Simulation summary

formula & symmetry & theory & remark & energy of mixing from Hg2SeTe and Zn2SeTe in the I-42m structure [meV/atom] \\
\hline
Zn$_{3}$Hg$_{5}$Se$_{4}$Te$_{4}$ & P1, triclinic & DFT-r2SCAN & - & 12.31 \\
ZnHgSeTe & C2, monoclinic & DFT (LDA) & doubtful: it includes the strain energy of another functional's geometry & 7.033 \\
Zn$_{3}$HgSe$_{2}$Te$_{2}$ & Cm, monoclinic & r2SCANh & doubtful: it includes the strain energy of another functional's geometry & 9.106 \\